HSE06 hybrid DFT run on luzonite Ga0.75Al0.25As, gadolinium-on-aluminum substitution, atomically ordered alloy finished: distance from the Gd atom to its nearest neighbour, As (charge 0) = 2.75 Å, displacement of the Gd atom from the lattice site (charge 0) = 0.05 Å
r2SCAN+rVV10 run on In3AlAs4 (P-43m), Gd on In's site, an ordered alloy finished: distance from the Gd atom to its nearest neighbour, As (charge 0) = 2.77 Å, displacement of the Gd atom from the lattice site (charge 0) = 0.03 Å